formula & symmetry & case & method & remark & ¹³⁹La Fermi contact hyperfine coupling [MHz] & anisotropic HF constant b of ¹³⁹La (defined by A∥ = a + 2b) [MHz] \\
\hline
monoclinic HfO2 & - & La-La pair (La_Hf–La_Hf), charge -1, spin 1/2, about C1 symmetry, nucleus: La with 7 O at 2.20 to 2.54 Å, part of the defect, 2.54 Å from the atom with the most spin & DD-PBE0 on HSE06 geometries & this charge is never the stable one; the isotropic part lacks core polarization & 23.4 & 14.8 \\
hexagonal La2O3 & P-3m1 & Hf on La's site next to a vacancy of O, charge -3, spin 1, on the O site with 4 La at a mean 2.39 Å, about Cs symmetry, nucleus: La with 7 O at 2.39 to 2.82 Å, 6.58 Å from the atom with the most spin & r2SCAN on HSE06 geometries & hardly checked against measurements for such a metal; the ground state is unsure; the orbital term is left out, and may be large; the isotropic part lacks core polarization & 5.75 & -0.35 \\